When cleavage of adsorbed OH into coadsorbed H and O on an Ru(0001) surface with a preexisting O coverage of 11.8 nm⁻² (1.02 nm² cell) is calculated with r²SCAN+rVV10//rev-vdW-DF2 (remark: not checked against measurements), the reaction energy at infinite separation of the adsorbed species is 0.34 eV.
We ran RPBE//r²SCAN+rVV10 on the reaction HfCl4 → HfCl3* + Cl* on Mo(110) surface covered by half a monolayer of oxygen on triply coordinated sites in a (2×1) pattern (1.12 nm² cell) (remark: not checked against measurements) and found that its reaction energy from the separated reactants to the adsorbed products is -0.23 eV.